First-principles data

Formula	Symmetry	Case	lab value	Theory	Remark	Result
CoMnNi6	P4/mmm	neutral Ni monovacancy (next to 4 Mn and 8 Ni), 32 atoms per supercell, pure elements as reference	-	MACE-MPA-0 (machine-learned potential)	-	defect formation enthalpy ΔH_f 1.5 eV
HfS4Ti (010)	Cmmm	16.8 Å slab	-	DFT (r2SCAN)	-	electron affinity 6.1 eV
Al2SSe (100)	Pmn2_1	9.4 Å slab	-	PET-MAD-S 1.6+D3(BJ) (machine-learned potential)	-	E_surf 0.8 J/m²
zinc tin phosphide (ZnSnP2)	P-4m2	P-site Ge, on 1 of 16 sublattice sites	-	DFT-PBE	-	unit cell dimension a 4.051 Å; lattice parameter c 5.698 Å; average of the 4 shortest interatomic distances from the doping site 2.542 Å; lattice volume change on a per-atom basis 0.768 %
beta-molybdenum disilicide	P6_222	Mo-site Nb, on 1 of 9 sublattice sites	-	DFT (r2SCAN)	-	unit cell dimension a 4.614 Å; lattice parameter c 6.560 Å; average of the 10 shortest interatomic distances from the doping site 2.637 Å; lattice volume change on a per-atom basis 0.966 %
As4BrCl3S2Se2	Pm	-	-	DFT (LDA)	doubtful: it includes the strain energy of another functional's geometry	mixing energy relative to As2SSeBr2 and As2SSeCl2 in the P21/m structure 0.530 meV per atom
MgZn3F8	Immm	neutral Zn vacancy (site 1 of 2), 36-atom cell	-	DFT (r2SCAN)	-	average outward displacement of the defect's nearest neighbors 0.127 Å; maximum host-atom displacement 0.165 Å
Mg5Se6Te2Zn3	P1	-	-	PET-OMat-S+D3(BJ) (machine-learned potential)	-	aggregate shear-wave velocity V_S 1.987 km/s; Debye characteristic temperature from elastic data 223.9 K
Ba7S12SrZn4	Pm	-	-	PET-MAD-S 1.6+D3(BJ) (machine-learned potential)	-	aggregate shear-wave velocity V_S 2.523 km/s; Debye characteristic temperature from elastic data 281.7 K
MnP-type palladium monosilicide (001)	Pnma	6.2 Å slab	-	DFT-PBE	-	mean nearest-neighbour (NN) spacing 2.439 Å; separation of the film's two opposite outermost atomic planes 5.032 Å; shortest interatomic distance d_min 2.433 Å
ilmenite zinc metastannate (0001)	-	19.1 Å slab	-	WC	-	electron affinity 5.2 eV
ZnCd3S4	P-43m	-	-	DFT (r2SCAN)	doubtful: it includes the strain energy of another functional's geometry	mixing energy relative to CdS and ZnS in the F-43m structure 11.52 meV per atom
B2CoNi (100)	Pmn2_1	4.5 Å slab	-	DFT-PBEsol	-	N(E_F) 0.708 states/eV per atom
C5Hf4Ti (100)	C2/m	4.6 Å slab	-	DFT-PBEsol	-	mean nearest-neighbour (NN) spacing 2.117 Å; separation of the film's two opposite outermost atomic planes 3.334 Å; shortest interatomic distance d_min 2.063 Å
GaO6TaTi	P4_2nm	neutral Ga-on-Ti antisite, 36 atoms per supercell, pure elements as reference	-	WC	doubtful: it includes the strain energy of another functional's geometry	defect formation enthalpy ΔH_f 5.6 eV
GeO4Ru (010)	Cmmm	6.3 Å slab	-	DFT-PBE	doubtful: it includes the strain energy of another functional's geometry	E_surf 1.0 J/m²
zinc-blende GaAs	F-43m	(110) surface, 22.4 Å film	surface energy 0.86 J/m² (zinc-blende, (110) face)	rSCAN	doubtful: it includes the strain energy of another functional's geometry	E_surf 0.7 J/m²
Cl2HfN2Zr	R3m	freestanding sheet, thickness 1 layer	-	PBE+D3(BJ)	-	E_vac − E_VBM 6.7 eV
MoW (010)	Cmmm	8.9 Å slab	-	DFT (LDA)	doubtful: it includes the strain energy of another functional's geometry	E_surf 3.6 J/m²
VTaC2	R-3m	-	-	DFT-PBE	-	unit cell dimension a 3.079 Å; lattice parameter c 14.88 Å
MoS4Ti	P-6m2	Mo-site Nb, on 1 of 4 sublattice sites	-	DFT-PBE	-	density of electronic states g(E) within roughly 0.4 eV on either side of the Fermi level 0.354 states/eV per atom
O4TiW (010)	Cmmm	6.9 Å slab	-	DFT (r2SCAN)	-	work function 5.1 eV
VAuZn2	P4/mmm	(110) surface, 5.8 Å film	-	DFT-PBEsol	-	mean nearest-neighbour (NN) spacing 2.588 Å; separation of the film's two opposite outermost atomic planes 4.269 Å; shortest interatomic distance d_min 2.376 Å
MoS2Se2Ti	P3m1	neutral S monovacancy (next to 3 Ti), 24 atoms/cell	-	GFN1-xTB (tight binding)	-	density of electronic states g(E) within roughly 0.4 eV on either side of the Fermi level 0.685 states/eV per atom
I2Li4PbSe2	P4/mmm	neutral Pb-on-I antisite (4-fold site), 36 atoms per supercell, pure elements as reference	-	DFT (LDA)	-	defect formation enthalpy ΔH_f 2.8 eV
alpha-cristobalite silica (001)	P4_12_12	8.8 Å slab	SiO2 (amorphous): electron affinity 0.9 eV (300 K, approximate)	HSE06@PBE	-	electron affinity 3.9 eV
AlInO4Zn	R3m	neutral Al monovacancy, 49 atoms/cell	-	HSE03	-	calculated largest gap near E_F 2.312 eV; calculated energy gap between occupied and unoccupied states 0.128 eV; net spin magnetic moment per cell 3 Bohr magnetons; largest on-site spin moment 0.539 Bohr magnetons
AlCu3In2O6	C2/m	neutral O monovacancy (next to 1 Al and 1 Cu), 36 atoms/cell	-	DFT-PBEsol	-	maximum host-atom displacement 0.342 Å
PbSSeSn	R3m	-	-	PET-OMAD-S (machine-learned potential)	-	bulk modulus B 53 GPa
AlN6Sc5	P2/m	-	-	PET-OMat-S+D3(BJ) (machine-learned potential)	-	average volume per atom 11 A^3/atom
CoFe	P2_1/m	neutral Fe monovacancy, 32 atoms/cell	-	DFT (r2SCAN)	-	density of electronic states g(E) within roughly 0.4 eV on either side of the Fermi level 0.548 states/eV per atom; spin polarization near the Fermi level -53.00 %; net spin magnetic moment per cell 72.23 Bohr magnetons; largest on-site spin moment 2.999 Bohr magnetons
N2ScY	C2/m	-	-	SevenNet-0 (machine-learned potential)	without LO-TO splitting	highest-frequency Γ mode without LO–TO splitting 612 cm-1